Calculated properties

crystal  space group  system  theory  remark  result  experimental value
double perovskite Sr2HoNbO6  -  -  r²SCAN  -  electron polaron mass 1.9 m_e  -
Al2TeS2  I41md  -  r²SCAN  -  powder d 1.21 pm/V; largest d with pump and harmonic polarised alike 1.33 pm/V; Miller ratio 0.016 pm/V  -
Tl2Au2UTe4  C2/m  -  r2SCAN+rVV10  -  field gradient Vzz (Au) 6.06 ×10²¹ V/m²; field gradient's asymmetry (Au) 0.16; quadrupole coupling size (Au) 80.2 MHz; highest NQR line (Au) 40.3 MHz  -
chalcopyrite CuAlSe2  -  single point on the r2SCAN geometry  G₀W₀@PBE  -  calculated least direct gap 2.33 eV  band gap = 2.67 eV (chalcopyrite, 298 K)
Zn2Sn2SbAs3  C2  -  r2SCAN+rVV10  -  rms displacement at 298 K (Zn, a) 0.114 Å; rms displacement at 298 K (Zn, b) 0.116 Å; rms displacement at 298 K (Zn, c) 0.115 Å; rms displacement at 298 K (Sn, a) 0.098 Å; rms displacement at 298 K (Sn, b) 0.101 Å; rms displacement at 298 K (Sn, c) 0.101 Å  -
TiBr2  P-3m1  -  revPBE+D3  -  magnetic moment 0.0 μB/atom  -
K2PdPtO4  Amm2  -  r2SCAN shifted to the HSE06 gap  -  refractive index at 589 nm 1.91  -
Y2Ir2O7  Fd-3m  -  r²SCAN  -  sizes of spin moments (with spin-orbit coupling, Ir) 0.33 μB; net spin moment (with spin-orbit coupling) 1.29 μB per formula unit  -
CrSi on AlN(0001)  -  -  r²SCAN  -  interface energy 2.10 J/m²  -
Pt(111)/Si3N4(10−10) (α-silicon nitride structure)  -  -  r2SCAN+rVV10  this method failed its lab check  work of separation 2.09 J/m²; work of adhesion (at most twice the metal's surface energy) 2.09 J/m²; contact angle 90 degrees  -
YPtGa6  P4/mmm  -  r²SCAN  -  field gradient Vzz (Pt) 9.27 ×10²¹ V/m²; field gradient's asymmetry (Pt) 0.00  -
Mn3SiS2F6  C2  -  r2SCAN+U shifted to the HSE06 gap  -  refractive index at 589 nm (at 10° from a) 1.85; refractive index at 589 nm (along b) 1.86; refractive index at 589 nm (at 15° from c) 1.96  -